We ran rev-vdW-DF2//r²SCAN+rVV10 on (cyclopentadienyl)tris(dimethylamido)hafnium adsorbed on a full inhibitor layer of ethanethiol (bound by EtSH → C2H5S* + ½ H2; 6.1 per nm²) on Cu (111), bare (simulation cell cross-section 1.48 nm²) (remark: not checked against measurements) and found that its molecular adsorption energy (negative if bound) is -0.46 eV.
When 3-hexyne adsorbed on a-SiO₂ with a surface OH coverage of 4.1 per nm² (simulation cell cross-section 1.45 nm²) is calculated with rev-vdW-DF2//r²SCAN+rVV10 (remark: not checked against measurements; one patch of a glass that a learned potential made; the slab has a lower form), the molecular adsorption energy (negative if bound) is -0.83 eV.